DFT results

Formula & Case & Method & Remark & Result \\
\hline
single gas-phase pair of neutral O and Mg atoms & state: lowest found, energy reference: free atoms & scalar-relativistic ωB97M-V & not checked against measurements & interaction energy (0.7 Å apart) 88.51 eV; interaction energy (0.8 Å apart) 57.42 eV; interaction energy (0.9 Å apart) 38.54 eV; interaction energy (1 Å apart) 24.85 eV; interaction energy (1.1 Å apart) 14.47 eV; interaction energy (1.2 Å apart) 7.505 eV \\
single gas-phase pair of neutral B and Ca atoms & state: lowest found, energy reference: free atoms & scalar-relativistic ωB97M-V & not checked against measurements & interaction energy (0.1 Å apart) 7535.4 eV; interaction energy (0.125 Å apart) 5308.8 eV; interaction energy (0.15 Å apart) 3938.7 eV; interaction energy (0.2 Å apart) 2375.2 eV; interaction energy (0.25 Å apart) 1523.7 eV; interaction energy (0.3 Å apart) 1016.8 eV \\